Calculations on Lu2PS in P4/mmm with r²SCAN yield a r2SCAN resistivity of a square wire of width 8 nm at 300 K of 25.2 μΩ·cm.
Calculations on RhIrB2 in P-6m2 with r²SCAN yield a r2SCAN resistivity of a square wire of width 8 nm at 300 K of 14.1 μΩ·cm.
Calculations on TiTa2C2 in R-3m with r²SCAN yield a r2SCAN resistivity of a square wire of width 8 nm at 300 K of 41.6 μΩ·cm.
Calculations on Y2TcH6 in Fm-3m with r²SCAN yield a r2SCAN resistivity of a square wire of width 8 nm at 300 K of 167.4 μΩ·cm.
Calculations on La2LuSn in P4/mmm with r²SCAN yield a r2SCAN resistivity of a square wire of width 8 nm at 300 K of 86.3 μΩ·cm.
With r²SCAN, we obtain for Li12SnSb3 in Pm-3m a r2SCAN resistivity of a square wire of width 8 nm at 300 K of 80.0 μΩ·cm.
With r²SCAN, we obtain for C15 CaPd2 in Fd-3m a r2SCAN resistivity of a square wire of width 8 nm at 300 K of 42.2 μΩ·cm.
Calculations on ScZr2NbC4 in I4/mmm with r²SCAN yield a r2SCAN resistivity of a square wire of width 8 nm at 300 K of 56.4 μΩ·cm.
Calculations on CaNi2Ge2 in I4/mmm with r²SCAN yield a r2SCAN resistivity of a square wire of width 8 nm at 300 K of 26.6 μΩ·cm.
Calculations on zirconium monoarsenide (ZrAs) in P6_3/mmc with r²SCAN yield a r2SCAN resistivity of a square wire of width 8 nm at 300 K of 42.8 μΩ·cm.
Calculations on TiCu2P in Cmcm with r²SCAN yield a r2SCAN resistivity of a square wire of width 8 nm at 300 K of 42.2 μΩ·cm.
With r²SCAN, we obtain for Li3P2 in I4/mmm a r2SCAN resistivity of a square wire of width 8 nm at 300 K of 49.0 μΩ·cm and a phonon-limited mass resistivity at 300 K of 67.0 μΩ cm g/cm³.
With r²SCAN, we obtain for KSrCu in P-3m1 a r2SCAN resistivity of a square wire of width 8 nm at 300 K of 25.1 μΩ·cm.
With r²SCAN, we obtain for NaThH4 in P4/mmm a r2SCAN resistivity of a square wire of width 8 nm at 300 K of 45.7 μΩ·cm.
Calculations on MgHfCdB3 in P-3m1 with r²SCAN yield a r2SCAN resistivity of a square wire of width 8 nm at 300 K of 20.8 μΩ·cm.
With r²SCAN, we obtain for Sc2PCl2 in P-3m1 a r2SCAN resistivity of a square wire of width 8 nm at 300 K of 30.8 μΩ·cm.
With r²SCAN, we obtain for NaHg3 in Pm-3m a r2SCAN resistivity of a square wire of width 8 nm at 300 K of 37.4 μΩ·cm.
With r²SCAN, we obtain for Sr2GeTe in Cmcm a r2SCAN resistivity of a square wire of width 8 nm at 300 K of 61.4 μΩ·cm.
Calculations on ScGa2 in Imma with r²SCAN yield a r2SCAN resistivity of a square wire of width 8 nm at 300 K of 29.1 μΩ·cm.
With r²SCAN, we obtain for CaRhHgH in P-6m2 a r2SCAN resistivity of a square wire of width 8 nm at 300 K of 18.6 μΩ·cm.
With r²SCAN, we obtain for Nb2N3 in P-4m2 a r2SCAN resistivity of a square wire of width 8 nm at 300 K of 62.3 μΩ·cm.
With r²SCAN, we obtain for LaYON in R3m a r2SCAN resistivity of a square wire of width 8 nm at 300 K of 47.4 μΩ·cm.
Calculations on Ti2TaB4 in Imm2 with r²SCAN yield a r2SCAN resistivity of a square wire of width 8 nm at 300 K of 15.3 μΩ·cm.
With r²SCAN, we obtain for Y2B2Cl in P63/mmc a r2SCAN resistivity of a square wire of width 8 nm at 300 K of 23.9 μΩ·cm.
Calculations on ZrZnAl2 in P4/mmm with r²SCAN yield a r2SCAN resistivity of a square wire of width 8 nm at 300 K of 24.3 μΩ·cm.
Calculations on L10 PdZn in P4/mmm with r²SCAN yield a r2SCAN resistivity of a square wire of width 8 nm at 300 K of 12.1 μΩ·cm.
With r²SCAN, we obtain for Hf2SiAsTe2 in P-4m2 a r2SCAN resistivity of a square wire of width 8 nm at 300 K of 25.2 μΩ·cm.
With r²SCAN, we obtain for LiCu2P2 in I4/mmm a r2SCAN resistivity of a square wire of width 8 nm at 300 K of 26.6 μΩ·cm and a phonon-limited mass resistivity at 300 K of 46.3 μΩ cm g/cm³.
Calculations on CaIn3 in Pm-3m with r²SCAN yield a r2SCAN resistivity of a square wire of width 8 nm at 300 K of 23.8 μΩ·cm.
With r²SCAN, we obtain for NaCa2N in P6_3/mmc a r2SCAN resistivity of a square wire of width 8 nm at 300 K of 18.9 μΩ·cm.
With r²SCAN, we obtain for ThScB4 in P6/mmm a r2SCAN resistivity of a square wire of width 8 nm at 300 K of 32.6 μΩ·cm.
With r²SCAN, we obtain for Rb2K7(BH4)2 in I-4m2 a r2SCAN resistivity of a square wire of width 8 nm at 300 K of 29.4 μΩ·cm.